[PBE0-D3(BJ)//ωB97X-D3(BJ)] gas-phase dissociation WO2(OH)(OtBu) → WO(OH)(OtBu) + O (remark: not checked against measurements): bond dissociation energy at 0 K = 6.97 eV
[PBE0-D3(BJ)//ωB97X-D3(BJ)] the gas-phase dissociation Zn(OH)(Me-amd) → Zn(OH) + Me-amd, Me-amd: N,N'-dimethylacetamidinato (remark: not checked against measurements): bond dissociation energy at 0 K = 3.50 eV
[PBE0-D3(BJ)//ωB97X-D3(BJ)] gas-phase dissociation Si(OH)(OMe)3 → Si(OMe)3 + OH (remark: not checked against measurements): bond dissociation energy at 0 K = 5.64 eV
[r²SCAN-D4//ωB97X-D3(BJ)] removal of one fluorine atom from an isolated GeF3(NH2) molecule to leave GeF2(NH2) (remark: not checked against measurements): bond dissociation energy at 0 K = 5.21 eV
[PBE0-D3(BJ)//ωB97X-D3(BJ)] gas-phase dissociation GaMe2Br → GaMe2 + Br (remark: not checked against measurements): bond dissociation energy at 0 K = 4.10 eV
[r²SCAN-D4//ωB97X-D3(BJ)] the gas-phase dissociation SnHF → SnH + F (remark: not checked against measurements): bond dissociation energy at 0 K = 4.94 eV
[PBE0-D3(BJ)//ωB97X-D3(BJ)] gas-phase dissociation InHMe → InMe + H (remark: not checked against measurements): bond dissociation energy at 0 K = 1.37 eV
[r²SCAN-D4//ωB97X-D3(BJ)] gas-phase dissociation Hf(OMe)4(NCMe) → Hf(OMe)3(NCMe) + OCH3, NCMe: acetonitrile (remark: not checked against measurements): bond dissociation energy at 0 K = 3.92 eV
[ωB97M-V//ωB97X-D3(BJ)] reaction InH2(NH3)(g) → InH2(g) + NH3(g) (remark: not checked against measurements): bond dissociation energy at 0 K = 0.58 eV
[r²SCAN-D4//ωB97X-D3(BJ)] the gas-phase dissociation NEt2 → NEt + C2H5, parent molecule: diethylaminyl radical (remark: not checked against measurements): bond dissociation energy at 0 K = 2.92 eV
[PBE0-D3(BJ)//ωB97X-D3(BJ)] the gas-phase dissociation Mo(CO)3(PH3) → Mo(CO)2(PH3) + CO (remark: not checked against measurements): bond dissociation energy at 0 K = 2.09 eV
[PBE0-D3(BJ)//ωB97X-D3(BJ)] vapor-phase Li(O2CH) splitting into one lithium atom and O2CH (remark: not checked against measurements): bond dissociation energy at 0 K = 5.05 eV
[PBE0-D3(BJ)//ωB97X-D3(BJ)] gas-phase dissociation SiCpCl → SiCl + Cp (remark: not checked against measurements): bond dissociation energy at 0 K = 3.19 eV
[r²SCAN-D4//ωB97X-D3(BJ)] gas-phase dissociation AgCl(PMe3) → AgCl + PMe3 (remark: not checked against measurements): bond dissociation energy at 0 K = 2.06 eV
[B2GP-PLYP-D3(BJ)//ωB97X-D3(BJ)] gas-phase dissociation ScH(OMe)2 → Sc(OMe)2 + H (remark: not checked against measurements): bond dissociation energy at 0 K = 2.99 eV
[B2GP-PLYP-D3(BJ)//ωB97X-D3(BJ)] the gas-phase dissociation Ge(OH)(dmap) → Ge(OH) + dmap, dmap: 1-dimethylamino-2-propoxo (remark: not checked against measurements): bond dissociation energy at 0 K = 4.66 eV